DFT results

## cyclo[CCCCHCH(O)CH] adsorbed on Mo(110)
r2SCAN+rVV10//rev-vdW-DF2 results
remark: the same calculation in rev-vdW-DF2 missed its lab check; some starts fell apart, so it may be short-lived
energy of formation from H2O(g), CH4(g) and H2(g): 6.51 eV